Q: What does r2SCAN+D3(BJ) give for a 2D slab of Pd2Te2SeS [P3m1, trigonal] (1L)?
A: The average distance from each atom to its closest neighbor is 2.559 Å, the thickness t measured between outermost atomic centres is 7.694 Å and the unit-cell parameter a is 3.821 Å.

Task: estimate the DFT (r2SCAN) result for the (001) face of VSn [I4/mmm, tetragonal] (22.3 Å thick film).
Answer: average distance from each atom to its closest neighbor 2.689 Å, slab thickness between the outermost nuclei 19.53 Å and shortest nearest-neighbor distance 2.537 Å

Q: What does DFT (PBEsol) give for the (001) face of CrPdAs [Pnma, orthorhombic] (3.8 Å thick film)?
A: The average distance from each atom to its closest neighbor is 2.496 Å, the slab thickness between the outermost nuclei is 2.178 Å and the shortest nearest-neighbor distance is 2.481 Å.

Task: estimate the DFT (r2SCAN) result for the (11-20) face of La2Ni3Ge [P-6m2, hexagonal] (4.1 Å thick film).
Answer: average distance from each atom to its closest neighbor 2.450 Å, slab thickness between the outermost nuclei 2.641 Å and shortest nearest-neighbor distance 2.201 Å

Task: estimate the DFT (PBEsol) result for the (11-20) face of RuCo3 [P-6m2, hexagonal] (7.7 Å thick film).
Answer: average distance from each atom to its closest neighbor 2.390 Å, slab thickness between the outermost nuclei 6.410 Å and shortest nearest-neighbor distance 2.333 Å

Task: estimate the hybrid DFT (HSE06) result for the (100) surface of MgGaNO [Pca21] (8.4 Å film).
Answer: average distance from each atom to its closest neighbor 1.881 Å, slab thickness between the outermost nuclei 6.658 Å and shortest nearest-neighbor distance 1.790 Å

Q: What does DFT (r2SCAN) give for the (10-10) face of diiron silicide (Fe2Si) [P-62m, hexagonal] (16.7 Å thick film)?
A: The average distance from each atom to its closest neighbor is 2.343 Å, the slab thickness between the outermost nuclei is 14.95 Å and the shortest nearest-neighbor distance is 2.261 Å.

Q: What does DFT (r2SCAN) give for the (100) face of LaScTiIr2 [I-4m2, tetragonal] (6.4 Å thick film)?
A: The average distance from each atom to its closest neighbor is 2.640 Å, the slab thickness between the outermost nuclei is 4.459 Å and the shortest nearest-neighbor distance is 2.434 Å.

Q: What does DFT (r2SCAN) give for the (100) face of Hf2NiZnN [P4/nmm, tetragonal] (6.8 Å thick film)?
A: The average distance from each atom to its closest neighbor is 2.304 Å, the slab thickness between the outermost nuclei is 5.654 Å and the shortest nearest-neighbor distance is 2.065 Å.

Task: estimate the DFT (r2SCAN) result for the (100) face of MgPdGa [I4mm, tetragonal] (6.5 Å thick film).
Answer: average distance from each atom to its closest neighbor 2.608 Å, slab thickness between the outermost nuclei 4.896 Å and shortest nearest-neighbor distance 2.525 Å

Q: What does DFT (r2SCAN) give for the (100) face of Nb4Pt [Fmmm, orthorhombic] (6.9 Å thick film)?
A: The average distance from each atom to its closest neighbor is 2.705 Å, the slab thickness between the outermost nuclei is 5.326 Å and the shortest nearest-neighbor distance is 2.665 Å.

Q: What does DFT (r2SCAN) give for the (110) face of MnRuNiGa [F-43m, cubic] (8.3 Å thick film)?
A: The average distance from each atom to its closest neighbor is 2.491 Å, the slab thickness between the outermost nuclei is 6.456 Å and the shortest nearest-neighbor distance is 2.421 Å.

Q: What does DFT (PBEsol) give for the (100) face of Fe2Co5Ge [Pbam, orthorhombic] (7.3 Å thick film)?
A: The average distance from each atom to its closest neighbor is 2.345 Å, the slab thickness between the outermost nuclei is 6.549 Å and the shortest nearest-neighbor distance is 2.307 Å.

Task: estimate the DFT (r2SCAN) result for the (110) face of Zr2TaFe [P4mm, tetragonal] (6.6 Å thick film).
Answer: average distance from each atom to its closest neighbor 2.687 Å, slab thickness between the outermost nuclei 4.522 Å and shortest nearest-neighbor distance 2.485 Å

Task: estimate the DFT (r2SCAN) result for the (110) surface of SrAgBi [F-43m] (5.0 Å film).
Answer: average distance from each atom to its closest neighbor 2.919 Å, slab thickness between the outermost nuclei 2.715 Å and shortest nearest-neighbor distance 2.890 Å

Task: estimate the DFT (r2SCAN) result for the (001) surface of SrPt4Ga2 [P42/mnm] (8.0 Å film).
Answer: average distance from each atom to its closest neighbor 2.588 Å, slab thickness between the outermost nuclei 6.217 Å and shortest nearest-neighbor distance 2.460 Å

Q: What does hybrid DFT (HSE06) give for the (100) face of FrCdP [P4/nmm, tetragonal] (9.0 Å thick film)?
A: The average distance from each atom to its closest neighbor is 2.937 Å, the slab thickness between the outermost nuclei is 7.416 Å and the shortest nearest-neighbor distance is 2.528 Å.

Q: What does DFT (r2SCAN) give for the (110) surface of Sr2PdNiAs4 [Amm2] (7.8 Å film)?
A: The average distance from each atom to its closest neighbor is 2.565 Å, the slab thickness between the outermost nuclei is 6.601 Å and the shortest nearest-neighbor distance is 2.246 Å.

Q: What does DFT (r2SCAN) give for the (11-20) surface of Ru2PtNi [R3m] (5.3 Å film)?
A: The average distance from each atom to its closest neighbor is 2.474 Å, the slab thickness between the outermost nuclei is 4.018 Å and the shortest nearest-neighbor distance is 2.386 Å.

Task: estimate the DFT (r2SCAN) result for the (110) face of Sc2Au3Ag [P4mm, tetragonal] (9.9 Å thick film).
Answer: average distance from each atom to its closest neighbor 2.832 Å, slab thickness between the outermost nuclei 7.593 Å and shortest nearest-neighbor distance 2.793 Å

Q: What does DFT (r2SCAN) give for the (100) surface of Na2AgPO4 [I-42m] (9.6 Å film)?
A: The average distance from each atom to its closest neighbor is 1.786 Å, the slab thickness between the outermost nuclei is 8.639 Å and the shortest nearest-neighbor distance is 1.522 Å.

Task: estimate the hybrid DFT (HSE06) result for the (110) face of ordered Ba0.5Ca1.5Ge [Pmc21, orthorhombic] (13.0 Å thick film).
Answer: average distance from each atom to its closest neighbor 3.073 Å, slab thickness between the outermost nuclei 12.47 Å and shortest nearest-neighbor distance 2.946 Å

Q: What does DFT (r2SCAN) give for the (10-10) face of Mg3IrCu2 [P-3m1, trigonal] (11.4 Å thick film)?
A: The average distance from each atom to its closest neighbor is 2.581 Å, the slab thickness between the outermost nuclei is 10.26 Å and the shortest nearest-neighbor distance is 2.456 Å.

Task: estimate the HSE06+D3 result for a 2D slab of Mo2SSeTe2 [C2/m, monoclinic] (1L).
Answer: average distance from each atom to its closest neighbor 2.515 Å, thickness t measured between outermost atomic centres 3.507 Å, unit-cell parameter a 3.344 Å and b lattice parameter 5.790 Å

Task: estimate the DFT (r2SCAN) result for the (11-20) face of Ti3VC2Sb2 [P3m1, trigonal] (6.4 Å thick film).
Answer: average distance from each atom to its closest neighbor 2.202 Å, slab thickness between the outermost nuclei 5.652 Å and shortest nearest-neighbor distance 1.934 Å

Task: estimate the DFT (PBEsol) result for a (001) thin film of Ag4Cu (t_film ≈ 9 Å, surface ∥ parent {111}_cubic, outermost Ag → Au).
Answer: average distance from each atom to its closest neighbor 2.726 Å, thickness t measured between outermost atomic centres 6.990 Å and distance from a substituted site to the nearest host atom in the film 2.699 Å

Task: estimate the DFT (r2SCAN) result for the (110) face of Zr2CoGa [P21/m, monoclinic] (9.1 Å thick film).
Answer: average distance from each atom to its closest neighbor 2.525 Å, slab thickness between the outermost nuclei 8.979 Å and shortest nearest-neighbor distance 2.398 Å

Task: estimate the DFT (PBEsol) result for the (001) face of RuFeIr3 [C2/m, monoclinic] (10.2 Å thick film).
Answer: average distance from each atom to its closest neighbor 2.580 Å, slab thickness between the outermost nuclei 8.224 Å and shortest nearest-neighbor distance 2.565 Å

Q: What does DFT (r2SCAN) give for the (11-20) face of Ni2In3 [P-3m1, trigonal] (8.7 Å thick film)?
A: The average distance from each atom to its closest neighbor is 2.594 Å, the slab thickness between the outermost nuclei is 6.850 Å and the shortest nearest-neighbor distance is 2.554 Å.

Q: What does DFT (r2SCAN) give for the (11-20) face of SrNiCu2 [R3m, rhombohedral] (10.3 Å thick film)?
A: The average distance from each atom to its closest neighbor is 2.485 Å, the slab thickness between the outermost nuclei is 8.702 Å and the shortest nearest-neighbor distance is 2.327 Å.

Task: estimate the hybrid DFT (HSE06) result for the (11-20) face of Ba2PdSe [R-3m, rhombohedral] (4.6 Å thick film).
Answer: average distance from each atom to its closest neighbor 3.021 Å, slab thickness between the outermost nuclei 2.110 Å and shortest nearest-neighbor distance 2.999 Å

Task: estimate the DFT (r2SCAN) result for the (100) surface of RuIr5 [Cmmm] (3.8 Å film).
Answer: average distance from each atom to its closest neighbor 2.560 Å, slab thickness between the outermost nuclei 1.862 Å and shortest nearest-neighbor distance 2.553 Å